Calculated properties

At the r²SCAN level, B4 Nb1 Ti1 (Pmma, orthorhombic) (2 + 2 superlattice) shows a λ_e-ph of 0.392 and a mean free path of electrons at 300 K of 11.20 nm.
According to r²SCAN, Al2 Mo1 Ti2 (C2/m, monoclinic) has a λ_e-ph of 0.454 and a mean free path of electrons at 300 K of 3.731 nm.